{"formula": "hydroxylated (0001) surface of wurtzite ZnO with 5.6 bridging OH groups per nm²", "case": "surface Zn atom (bonded to 4 O; 1.3 Å below the adsorbate-free surface's top heavy atom; Zn-O 1.95 to 2.03 Å) beside the adsorbed product of the step OH* + AcOH → OAc* + H2O, adsorbate coverage of 0.92 per nm²", "xc": "PBEsol ΔSCF on r²SCAN+rVV10 geometries", "remark": "the slab has an unscreened polarization field; the slab's own field lowers the top's lines by roughly 0.2 eV against the substrate's; the product may have lower forms", "ΔE_B(Zn 2p3/2) relative to the substrate line [eV]": 0.22}
{"formula": "interstitial hydrogen in amorphous indium tungsten oxide (In:W = 5:1)", "xc": "HSE06 + transition-state theory with r²SCAN prefactors", "remark": "a learned potential made the glass; the activation energy is too high, to judge by measurements on In-Ga-Zn oxides", "standard deviation over samples of the activation energy of the defect's diffusivity at charge +1, 100 to 400 °C [eV]": 0.23}
{"formula": "Ge dangling bond (backed by three Si) with added OH near the interface of SiO2 on relaxed Si0.75Ge0.25(001)", "case": "Si0.75Ge0.25 side of interface 2, d = 0.6 Å", "xc": "r2SCAN", "remark": "one site in one model; this method missed its lab check", "relaxed O-H bond length, charge 0 [angstrom]": 0.964, "ν̃_harm(O-H), charge state 0 [1/cm]": 3783, "anharmonically corrected O-H stretching frequency, q = 0 [1/cm]": 3611, "harmonic ν̃(O–D) for defect charge 0 [1/cm]": 2754, "anharmonic ν(O-D), q = 0 [1/cm]": 2662}
{"formula": "the reaction N2H4* → 2 NH2* on Ru(10-15) precovered with 5.9 C2H5 per nm²", "case": "1.35 nm² cell", "xc": "optB88-vdW//rev-vdW-DF2", "remark": "the same calculation in rev-vdW-DF2 missed its lab check on clean surfaces' barriers; the layer has a lower arrangement that the search missed; the layer rearranges into a higher form than its reference, and a lower one may exist; the search may have missed a lower arrangement of the layer; any barrier to entering the layer is left out", "transition-state energy relative to the gas-phase reactant [eV]": -0.49}
{"formula": "gas-phase protolysis Ti(CH3)2Cp2 + HCOOH → Ti(HCOO)(CH3)Cp2 + CH4", "xc": "transition-state theory with Eckart tunneling on ωB97M-V//ωB97X-D3(BJ)", "remark": "this method missed its lab check on rates", "log10 of the reaction efficiency k/k_coll at 100 °C in the high-pressure limit": -11.2, "log10 of the reaction efficiency k/k_coll at 200 °C in the high-pressure limit": -10.2, "log10 of the reaction efficiency k/k_coll at 300 °C in the high-pressure limit": -9.4, "log10 of the reaction efficiency k/k_coll at 400 °C in the high-pressure limit": -8.9}
{"formula": "amorphous In-Zn mixed oxide with a molar In-to-Zn ratio of 2:1", "case": "O atom (bonded to 3 In and 1 Zn; 2.97 Å from the defect) at an O vacancy holding one H (charge -1; as H on metal; the missing O was bonded to 4 In; nearest metals In at 1.7 Å, In at 2.4 Å, In at 2.5 Å, In at 2.5 Å and Zn at 2.8 Å)", "xc": "HSE06 on r²SCAN geometries", "remark": "such values missed their lab check; a learned potential made the glass; it may ionize in a larger cell; metals trap two of the electrons, and in HSE06 such forms are almost never as stable as charge +1; includes a lasting rearrangement of the glass", "¹⁷O quadrupolar coupling constant C_Q [MHz]": 1.84}
{"formula": "amorphous indium gallium zinc oxide with an atomic ratio of In:Ga:Zn = 2:1:3", "case": "H atom (of a hydroxyl; nearest O at 0.976 and 1.81 Å; its O has Zn at 1.93 Å (which has 4 O), Zn at 2.08 Å (5 O), Zn at 2.14 Å (5 O)) at interstitial H (charge -1; as a hydroxyl; nearest metals Zn at 2.3 Å, Zn at 2.4 Å, Zn at 2.5 Å, Zn at 2.6 Å and In at 2.8 Å)", "xc": "LAK on r²SCAN geometries", "remark": "such values missed their lab check, which had only other elements; a learned potential made the glass; metals trap two of the electrons, and in HSE06 such forms are almost never as stable as charge +1; includes a lasting rearrangement of the glass", "²H C_Q [MHz]": 0.254, "η_Q": 0.07}
{"formula": "rhodium monosilicide (RhSi)", "sg": "#62", "case": "Y impurity, chemical-potential range limited by precipitation of the pure elements or by vacancies forming spontaneously, without other compounds as competing phases", "xc": "RPBE on r²SCAN geometries", "remark": "the same calculation in r2SCAN missed its lab check; may not be converged with the cell's size; this route is in doubt", "Rh-rich equilibrium activation enthalpy of diffusion via V_Rh, with its most stable site as the zero of energy [eV]": 5.74, "equilibrium activation energy for diffusion by the Rh vacancy mechanism, relative to its most stable site (Si-rich limit) [eV]": 1.96}
{"formula": "corundum (aluminium oxide)", "case": "complex of substitutional La on the Al site and a vacancy on the O sublattice, charge +1, spin 1/2, about C1 symmetry, nucleus: Al with 5 O at 1.74 to 1.98 Å, 3.86 Å from the atom with the most spin", "xc": "DD-PBE0 on HSE06 geometries", "²⁷Al quadrupolar coupling constant [MHz]": 6.55, "integrated spin magnetization in the atom's Voronoi volume [electrons]": 0.065}
{"formula": "clean (111) surface of platinum", "case": "C atom (in CH3; bonded to 3 H, and to Pt of the surface) of the adsorbed product of the step GaMe3 → GaMe2* + Me*, adsorbate coverage of 0.94 per nm²", "xc": "RPBE ΔSCF on r²SCAN+rVV10 geometries", "remark": "its lab check passed, but had no case like this; the program warned about the relaxation's electronic state; the product may have lower forms", "C 1s binding energy (referenced to the Fermi level, calibrated to one measured line) [eV]": 283.01}
{"formula": "polar orthorhombic hafnium dioxide", "sg": "#29", "case": "interstitial O, spin magnetic moments of 1 and 0 μB in charge states -1 and -2, respectively", "xc": "r2SCAN", "remark": "one charge is never the lowest (negative U)", "mass-weighted displacement ΔQ between charge states -1 and -2 [amu^½ Å]": 3.55, "largest atomic displacement between the -1 and -2 charge states [angstrom]": 0.28}
{"formula": "amorphous indium gallium zinc oxide with an atomic ratio of In:Ga:Zn = 5:1:6", "case": "Zn atom (bonded to 4 O; 2.77 Å from the defect) at an O vacancy with one H 2.6 Å away (charge -1; as H on metal; the missing O was bonded to 2 In and 2 Zn; the metals nearest to the vacant site are In at 1.6 Å, In at 1.9 Å, Zn at 2.6 Å, Zn at 2.7 Å and Zn at 2.9 Å)", "xc": "r2SCAN", "remark": "not checked against measurements; a learned potential made the glass; it may ionize in a larger cell; metals trap two of the electrons, and in HSE06 such forms are almost never as stable as charge +1; without the cell's charged background, about 0.2 eV higher per unit of positive charge; with the core hole its sign may differ", "initial-state zinc 1s core-electron binding energy minus its mean value in the film without defects [eV]": -0.15, "Zn 1s binding energy shift in the initial-state approximation, relative to the same atom without the defect [eV]": -0.09}
{"formula": "ZnO (P63mc) with P on 1.39% of the Zn sites (5.9×10²⁰ cm⁻³)", "case": "periodic array of neutral dopants, at the undoped r2SCAN lattice, site symmetry 3m, no spin-orbit coupling", "xc": "r2SCAN", "remark": "not checked against measurements", "valence band edge shift due to doping (lowest split component) [eV]": -0.315, "weight of the lowest split VBM level in the spectral function [%]": 19, "change in energy with doping of the next-to-lowest level arising from valence band edge splitting [eV]": 0.108, "spectral weight of the second-lowest VBM-derived level [%]": 68}
{"formula": "5-fold site on the GaF3(01-12) surface", "case": "reaction Ga(NMe3)2* + 3 F* → Ga vacancy + GaF3(NMe3)2(g) at a top Ga atom (originally bonded to 5 F), in-plane supercell area: 2.01 nm2", "xc": "HSE06-D3(BJ)//r²SCAN+rVV10", "remark": "not checked against measurements; a state may be metastable", "desorption energy (E_des) of the etch product [eV]": 2.52}
{"formula": "freestanding monolayer 2H-MoS2 under 2% biaxial tension with one Mo vacancy", "xc": "dielectric-dependent range-separated hybrid r²SCAN", "remark": "a charge is only barely stable; such values missed their lab check", "donor level (0/1+) above E_v [eV]": 0.11, "donor level (0/1+) below E_c [eV]": 2.13, "charge-state transition energy E(+1/0) on the absolute vacuum scale [eV]": -6.40}
{"formula": "indium gallium zinc oxide (InGaZnO4)", "sg": "#10", "case": "complex of substitutional W on the In site and a vacancy on the Zn sublattice, Ga and Zn ordered in rows, charge 0, spin 1/2, on the In site with 6 O at a mean 2.19 Å, about C1 symmetry, nucleus: Ga with 5 O at 1.86 to 2.04 Å, 3.15 Å from the atom with the most spin", "xc": "r²SCAN on HSE06 geometries", "remark": "sensitive to the k-mesh", "⁶⁹Ga nuclear quadrupole coupling eQV_zz/h [MHz]": 19.5, "integrated spin magnetization in the atom's Voronoi volume [electrons]": 0.011}
{"formula": "Cl in place of Cu at a Σ5 symmetric tilt grain boundary in FCC Cu (boundary plane (310), tilt axis [001])", "case": "0 K tensile test normal to the grain boundary with no lateral cell relaxation, one Cl atom for every 0.20 nm² of boundary, 40-site bicrystal model measuring 3.6 Å in its narrowest direction with a boundary every 12 Å", "xc": "RPBE", "remark": "not checked against measurements; the boundary with Cl rearranged before its highest stress", "change in ideal tensile strength (ITS) with respect to the undoped grain boundary [%]": -53.4}
{"formula": "monoclinic ZrO2", "sg": "P21/c", "case": "Hf on Zr's site next to N on O's site, charge +2, spin 1/2, on the O site with 3 Zr at a mean 2.09 Å, about C1 symmetry, nucleus: Zr with 7 O at 2.07 to 2.31 Å, 3.15 Å from the atom with the most spin", "xc": "HSE06", "remark": "the isotropic part lacks core polarization", "Zr-91 spin-dipolar hyperfine constant A_dip (A∥ = A_iso + 2A_dip) [MHz]": -1.85}
{"formula": "amorphous In-Ga mixed oxide with a molar In-to-Ga ratio of 1:5", "case": "O atom (of those within 4 Å) whose 1s level changes most at interstitial H (charge -1)", "xc": "LAK ΔSCF on r²SCAN geometries", "remark": "not checked against measurements; a learned potential made the glass; some sites include a lasting rearrangement of the glass; most sites probably have a lower form", "1-sigma scatter of the oxygen 1s core-electron binding energy shift (ΔCEBE) across 32 sites [eV]": 0.42}
{"formula": "2H-aluminium nitride", "case": "complex of substitutional Zn on the Al site and a vacancy on the Al sublattice, spin magnetic moments of 3 and 2 μB in charge states +1 and 0, respectively", "xc": "r2SCAN", "remark": "the same atoms are lower as another defect; the spin is unsure; may be a broken-symmetry spin state; such barriers missed their lab check, and real ones can be far lower", "classical barrier for hole capture at charge state 0 (configuration-coordinate diagram) [eV]": 0.06}
{"formula": "amorphous indium gallium zinc oxide with an atomic ratio of In:Ga:Zn = 3:2:1", "case": "In atom (bonded to 5 O; 3.74 Å from the defect) at an O vacancy holding one H (charge +1; as H on metal; the missing O was bonded to 3 In and 1 Ga; nearest metals In at 2.1 Å, In at 2.3 Å, In at 2.3 Å, Ga at 2.4 Å and Ga at 3.7 Å)", "xc": "HSE06 on r²SCAN geometries", "remark": "such values missed their lab check, which had only other elements; a learned potential made the glass", "quadrupole coupling constant C_Q of ¹¹⁵In [MHz]": 234}
{"formula": "extra Ni atom in organosilicate glass (SiCOH) with one methyl group to each Si", "case": "E_F − E_VBM = E_g/2", "xc": "r²SCAN+rVV10 on r²SCAN geometries", "remark": "not checked against measurements; the glass is a bond-switching model; a higher charge may be more stable", "lowest-energy charge state [e]": 1}
{"formula": "zirconium(IV) silicate (ZrSiO4)", "sg": "#141", "case": "vacancy on the Zr sublattice, charge -1, spin 1/2, about C1 symmetry, nucleus: Zr with 8 O at 2.11 to 2.29 Å, 4.22 Å from the atom with the most spin", "xc": "HSE06", "remark": "this charge is never the stable one; the state is in doubt; the isotropic part is numerically unsure by about 3 MHz; the isotropic part lacks core polarization", "isotropic component of the ⁹¹Zr hyperfine tensor [MHz]": 0.81}
{"formula": "reactant complex of the gas-phase abstraction Pt(CH3)3Cp + O → Pt(CH2)(CH3)2Cp + OH", "case": "triplet electronic state", "xc": "PBE0-D3(BJ)//ωB97X-D3(BJ)", "remark": "not checked against measurements", "relative enthalpy at 298 K (vs. separated reactants) [kJ/mol]": -17.2}
{"formula": "decomposition of Ni(CO)4* to Ni(CO)3* + CO* on CH3-covered Ni/Si-terminated NiSi(111) at 3.5 CH3/nm²", "case": "periodic surface cell of 1.16 square nanometres", "xc": "harmonic transition-state theory on RPBE//rev-vdW-DF2", "remark": "the layer rearranges into a higher form than its reference, and a lower one may exist; may be too fast, as any rise to the separated fragments isn't counted", "log₁₀ of the reaction probability per gas-surface collision at 300 °C, without blocking by the layer": -18.7}
{"formula": "amorphous In-Ga mixed oxide with a molar In-to-Ga ratio of 1:2", "case": "Ga atom (bonded to 5 O; 3.31 Å from the defect) at an O vacancy (charge +2; the missing O was bonded to 3 Ga; nearest metals Ga at 2.2 Å, Ga at 2.6 Å, Ga at 2.6 Å, Ga at 3.1 Å and Ga at 3.2 Å)", "xc": "r2SCAN", "remark": "not checked against measurements; a learned potential made the glass; includes a lasting rearrangement of the glass; without the cell's charged background, about 0.2 eV higher per unit of positive charge; with the core hole its sign may differ", "initial-state gallium 1s core-electron binding energy minus its mean value in the film without defects [eV]": -0.07, "Ga 1s binding energy shift in the initial-state approximation, relative to the same atom without the defect [eV]": -0.18}
{"formula": "amorphous Ga-Zn mixed oxide with a molar Ga-to-Zn ratio of 1:5", "case": "O atom (bonded to 4 Zn; 2.91 Å from the defect) at an O vacancy (charge 0; the missing O was bonded to 1 Ga and 3 Zn; nearest metals Zn at 1.4 Å, Zn at 1.8 Å, Zn at 1.9 Å, Ga at 3.0 Å and Zn at 3.4 Å)", "xc": "HSE06 on r²SCAN geometries", "remark": "such values missed their lab check; a learned potential made the glass; includes a lasting rearrangement of the glass", "¹⁷O quadrupolar coupling constant C_Q [MHz]": 0.75}
{"formula": "the aqueous cleavage of the Si-Si bond of Si(SiH3)(OH)2-SiH3 (a cluster model of silicon) by HF", "case": "1 further explicit water, etchant at 1 mol/L, associative path", "xc": "LC-ωPBE-D3(BJ)/SMD//B3LYP-D4", "remark": "this method missed its lab check; the change with temperature is unreliable", "log10 of the Eyring rate constant per bond (s⁻¹) at 80 °C and 1 M etchant": -4.3}
{"formula": "surface reaction CHCHCCH(O)CH2CH2CCH(ads) + O(ads) → CHCHCCH(O)CH2CH2CC(ads) + OH(ads) on Rh(100)", "xc": "rev-vdW-DF2", "C-H separation at the saddle point for the dissociating bond [angstrom]": 1.34, "H-O bond length in the transition state (forming bond) [angstrom]": 1.31, "abs(ν_imag) at the TS, rigid slab [1/cm]": 1526, "q_Bader(ads) at the TS [e]": -1.66, "ΔE_ZPE‡ for the forward reaction [eV]": -0.10}
{"formula": "zinc-blende gallium monoarsenide", "sg": "#216", "case": "interstitial As, total spin moment of 0 μB in the +1 charge state and 1 μB in the 0 charge state, with a metastable structure in the 0 charge state", "xc": "HSE06", "remark": "such energies were too low in their lab check", "vertical photoionization energy for electron emission from charge state 0 [eV]": 1.06, "vertical PL energy, valence band hole captured by the defect at q = 0 [eV]": 0.29}
{"formula": "reaction Ir(acac)3(g) + 11 HCOOH(g) → Ir(s) + 2 CO2(g) + 24 CO(g) + 43/2 H2(g)", "case": "acac: acetylacetonate", "xc": "ωB97M-V with measured sublimation enthalpies", "remark": "this method missed its lab check", "298 K reaction enthalpy [eV]": 20.02}
{"formula": "t-Hf0.5Zr0.5O2:Tb (P42/nmc) with 12.5% Tb on the cation sublattice and 3.12% charge-compensating V_O on the O sublattice", "case": "no applied stress, one SQS realization with cell contents Hf14Zr14Tb4O62", "xc": "HSE06 on r²SCAN+rVV10 geometries", "remark": "not checked against measurements; the tetragonal cell is distorted, and is tetragonal only on average; nearer to cubic than to tetragonal; 4f levels left out", "highest occupied electronic level measured from that of the polar Pca2_1 structure, with energies lined up at the anions [eV]": -0.01, "conduction-band-minimum shift from the polar Pca21 phase's value, anion-aligned [eV]": 0.29}